At the DFT-LDA level, a Pb dopant on an Al site in InAlN2 (space group #160) (1/7 substitution) shows a calculated E_gap (HOMO-LUMO) of 0.000 eV.
According to r2SCAN meta-GGA, Sb substituting for S (next to 3 Hg and 1 Zn) in CdHgZn2S4 (space group R3m) (1 in 16) (remark: doubtful: the moment doesn't fit the electron count, so bands are partly filled on this k-mesh) has a calculated E_gap (HOMO-LUMO) of 0.000 eV.
At the HSE06 hybrid DFT level, a P dopant on a S site in Sn2SSe3 (space group #156) (1/4 substitution) (remark: doubtful: the step to a band edge, which was taken from another method's bands, may not hold here) shows a calculated E_gap (HOMO-LUMO) of 0.000 eV.
At the DFT (PBE) level, O substituting for N in ScInN2 (space group R-3m) (under +1.2% of biaxial strain in the (0001) plane ({111} on the underlying cubic axes), 1 in 14) shows a calculated E_gap (HOMO-LUMO) of 0.000 eV.
According to rev-vdW-DF2, a Sn dopant on an In site (next to 1 In and 3 Te) in In2TeSe (space group #186) (1/16 substitution) has a calculated E_gap (HOMO-LUMO) of 0.000 eV.
At the PBE+D3 level, a Cd dopant on a Ga site in CaGa2As2 (space group #166) (1/14 substitution) shows a calculated E_gap (HOMO-LUMO) of 0.000 eV.
At the PBE0 level, a neutral vacant Mg site in MgZnO2 (space group #166) (biaxial ε∥ = +2.4% in (0001) ({111} in cubic indices), 28 atoms/cell) shows a calculated E_gap (HOMO-LUMO) of 0.000 eV, a net spin magnetization integrated over the cell of 2 μ_B and a largest local magnetic moment (spin contribution) of 0.198 μ_B.
According to DFT (PBE), neutral antisite N on the Al sublattice in GaAlN2 (space group #156) (periodic cell with 36 atoms) (remark: doubtful) has a calculated E_gap (HOMO-LUMO) of 1.052 eV.
According to HSE06 hybrid DFT, a P dopant on a S site (site 1 of 5) in Zn6S5Se (space group #156) (dopant: P, 6.67%) has a calculated E_gap (HOMO-LUMO) of 0.000 eV.
At the DFT (PBEsol) level, a Hf dopant on a Sc site (site 1 of 2) in YSc2InN4 (space group #99) (1/8 substitution) shows a calculated E_gap (HOMO-LUMO) of 0.000 eV.
At the DFT (PBEsol) level, a neutral As vacancy (site 4 of 4) in In2Ga3PAs4 (space group Cm) (30-atom cell) shows a calculated E_gap (HOMO-LUMO) of 0.000 eV.
According to DFT (PBEsol), an In dopant on a Li site (next to 4 Bi and 4 Li) in cubic trilithium bismuthide (space group #225) (dopant: In, 2.08%) (remark: doubtful: the moment doesn't fit the electron count, so bands are partly filled on this k-mesh) has a calculated E_gap (HOMO-LUMO) of 0.000 eV.
At the HSE06+D3(BJ) level, a neutral vacant As site in B2AsSb (space group #160) (periodic cell with 28 atoms) shows a calculated E_gap (HOMO-LUMO) of 0.000 eV, a net spin magnetization integrated over the cell of 1 μ_B and a largest local magnetic moment (spin contribution) of 0.205 μ_B.
At the DFT-LDA level, an Ag dopant on a Cd site in CdHgSTe (space group #160) (1/7 substitution) shows a calculated E_gap (HOMO-LUMO) of 0.000 eV.
At the DFT (PBEsol) level, a Cl dopant on a Se site in KMo3Se3 (space group #176) (1/12 substitution) shows a calculated E_gap (HOMO-LUMO) of 0.000 eV.
According to HSE06 hybrid DFT, Sb2STe2 (space group #156) has a calculated E_gap (HOMO-LUMO) of 0.123 eV.
According to r2SCAN meta-GGA, Sn substituting for Sb in Zr3Ni3Sb4 (space group I-43d) (12.5% Sn) has a calculated E_gap (HOMO-LUMO) of 0.000 eV.
At the DFT (PBEsol) level, a Pb dopant on a Tl site in KTlCr2F6 (space group #225) (1/4 substitution) shows a calculated E_gap (HOMO-LUMO) of 0.000 eV.
According to GFN1-xTB (tight binding), Ga substituting for Ge (site 4 of 4) in GeSi2 (space group Cm) (1 in 12) has a calculated E_gap (HOMO-LUMO) of 0.000 eV.
According to optB88-vdW, a neutral S self-interstitial in Mo2SSe3 (space group #164) (periodic cell with 36 atoms) has a calculated E_gap (HOMO-LUMO) of 0.067 eV.
According to rSCAN, neutral antisite Te on the S sublattice in SnPb3SSe2Te (space group #47) (periodic cell with 32 atoms) (remark: doubtful: the k-points may have missed a band edge, or a crossing of bands) has a calculated E_gap (HOMO-LUMO) of 0.034 eV.
According to PBE+D3(BJ), a neutral S-on-Mo antisite (next to 6 S) in Mo2S3Se (space group P3m1) (24-atom cell) (remark: doubtful: the moment doesn't fit the electron count, so bands are partly filled on this k-mesh) has a calculated E_gap (HOMO-LUMO) of 0.000 eV.
At the revPBE level, Ga4Al4N5P3 (space group #6) shows a calculated E_gap (HOMO-LUMO) of 0.000 eV.
According to PBEsol+D3, Cl substituting for Se (3-fold site) in Sb4Se3Te3 (space group C2/m) (8.33% Cl) has a calculated E_gap (HOMO-LUMO) of 0.000 eV.